Computed values

Within LAK, ordered Mg0.25Cd0.25Hg0.5S in P4mm is found to have a density of states N(E) averaged over approximately EF ± 0.2 eV of 0.142 states/eV per atom.
Fe2Rh5Pt in I4/mmm was studied in MS-PBEl, where its density of states N(E) averaged over approximately EF ± 0.2 eV equals 0.714 states/eV per atom, its spin polarisation in the vicinity of the Fermi level equals 12.11 % and its largest local magnetic moment (spin contribution) equals 3.245 μ_B.
Mg2Ni in Fm-3m was studied in rSCAN, where its density of states N(E) averaged over approximately EF ± 0.2 eV equals 0.374 states/eV per atom and its Fermi velocity averaged over the Fermi surface equals 7.907 10⁵ m/s.
Within LDA (VWN), Sc3Rh2Pt in P4/mmm (-3% biaxial strain in the (001) plane, other dimensions held) (remark: doubtful: the k-mesh, or the interpolation on it, may be too coarse) is found to have a density of states N(E) averaged over approximately EF ± 0.2 eV of 0.432 states/eV per atom.
BaTi2HfO6 in P4/mmm was studied in rMS-RPBEl, where its density of states N(E) averaged over approximately EF ± 0.2 eV equals 0.464 states/eV per atom.
Within DFT-PBEsol, BaPdMnGa in R3m is found to have a density of states N(E) averaged over approximately EF ± 0.2 eV of 0.795 states/eV per atom, a Fermi velocity averaged over the Fermi surface of 2.444 10⁵ m/s, a spin polarisation in the vicinity of the Fermi level of -40.36 %, an isotropic shear modulus μ (Hill approximation) of 23.15 GPa, a VRH Young's modulus of 60.31 GPa and an elastic tensor component C11 of 127.8 GPa.
Within revTPSS, Fe2Al in P-3m1 is found to have a density of states N(E) averaged over approximately EF ± 0.2 eV of 0.486 states/eV per atom, a Fermi velocity averaged over the Fermi surface of 4.935 10⁵ m/s, a spin polarisation in the vicinity of the Fermi level of -19.01 % and a largest local magnetic moment (spin contribution) of 2.257 μ_B.
Within DFT-r2SCAN, YbScRh2Te2 in P-4m2 (biaxially strained by +0.5% in the (001) plane) (remark: doubtful: two programs disagree under PBEsol) is found to have a density of states N(E) averaged over approximately EF ± 0.2 eV of 0.542 states/eV per atom.